DFT results

At the r2SCAN+D3(BJ) level, a neutral Cs vacancy in CsKZnSn [Amm2] (32-atom cell) shows a calculated widest DOS gap near the Fermi level E_F of 0.489 eV and a calculated E_LUMO − E_HOMO of 0.000 eV.
At the rVV10 level, ordered SnS₀.₅Se₁.₅ [P3m1] shows a calculated widest DOS gap near the Fermi level E_F of 0.313 eV and a calculated E_LUMO − E_HOMO of 0.313 eV.
According to HSEsol, Zn on the Hg site (ZnHg) (site 1 of 2) in ordered Mg₀.₅Hg₀.₅Se [P1] (1 out of 8) has a calculated widest DOS gap near the Fermi level E_F of 1.718 eV and a calculated E_LUMO − E_HOMO of 1.718 eV.
According to HSE06 hybrid DFT, O on the N site (ON) (site 2 of 4) in InSc₆N₇ [I4/mmm] (dopant: O, 14.3%) has a calculated widest DOS gap near the Fermi level E_F of 0.390 eV and a calculated E_LUMO − E_HOMO of 0.000 eV.